First-principles data

At the optB88-vdW//r²SCAN+rVV10 level, the reaction [C9H21NO3Si]H* + Ru(EtCp)2 → [C9H21NO3Si]Ru(EtCp)* + EtCpH (Ru(EtCp)2 = bis(ethylcyclopentadienyl)ruthenium) at a full inhibitor layer of (3-aminopropyl)triethoxysilane (bound by APTES → SiC9H22NO3* + ½ H2; 1.3 per nm²) on Ru(0001) (clean surface) (surface cell area 1.57 nm²) (remark: not checked against measurements; from a constrained structure, not a true saddle) shows an ETS − E(separated reactants) of 1.59 eV and an activation energy from the adsorbed state of 2.76 eV. At the transition-state theory on ωB97M-V//r²SCAN+rVV10 level, tetrakis(dimethylamido)hafnium adsorbed on a full inhibitor layer of (3-aminopropyl)triethoxysilane (bound by APTES + H* → SiC7H18NO2* + C2H6O; 1.7 per nm²) on amorphous HfO2 surface with an OH density of 6.7 nm⁻² (surface cell area 1.19 nm²) (remark: not checked against measurements; one patch of a glass that a learned potential made; with estimated vibrations) shows a molecular desorption activation energy from the local Arrhenius slope at 250 °C of 0.92 eV, a log10 of the molecular desorption rate constant in s⁻¹ at 150 °C of 8.1, a log10 of the molecular desorption rate constant in s⁻¹ at 250 °C of 10.2 and a log10 of the molecular desorption rate constant in s⁻¹ at 350 °C of 11.6. According to rev-vdW-DF2//r²SCAN+rVV10, dimethylbis(methylcyclopentadienyl)hafnium adsorbed on TiN(111) terminated by a full O overlayer where the next N plane would sit, with one H per three O (surface cell area 1.62 nm²) (remark: not checked against measurements) has an E_ads of the molecule (negative = bound) of -0.92 eV. At the transition-state theory on rev-vdW-DF2//r²SCAN+rVV10 level, the reaction AlCl3 → AlCl2* + Cl* at a full inhibitor layer of butanethiol (bound by BuSH → C4H9S* + ½ H2; 6.1 per nm²) on bare W(110) (1.48 nm² cell, gas at 10 Pa) (remark: not checked against measurements; from a constrained structure, not a true saddle; the inhibitors move aside, over an unknown barrier; the top may be a constrained point on the way into the layer; with estimated vibrations) shows a log10(r_net / s⁻¹) per site at 150 °C, competing reactions neglected of -32.2, a log10(r_net / s⁻¹) per site at 250 °C, competing reactions neglected of -25.9 and a log10(r_net / s⁻¹) per site at 350 °C, competing reactions neglected of -21.6.